bare Mo(110) versus amorphous SiO2 with 4.1 OH per nm², initial uptake of (2,4-dimethylpentadienyl)(ethylcyclopentadienyl)ruthenium with no inhibitor, precursor at 10 Pa by transition-state theory on r2SCAN+rVV10 (no better than guessing on published processes) (remark: this method missed its lab check on sticking probabilities; first steps on ideal surfaces, not a film's selectivity; one patch of a glass that a learned potential made; the slab has a lower form; this approach missed its lab check on selectivity; uptake on Mo(110) may be too high; uptake on SiO2 is rough) -> log10 of the uptake rate on Mo(110) over that on SiO2 (250 °C) 7.1, log10 of the uptake rate on Mo(110) over that on SiO2 (350 °C) 5.8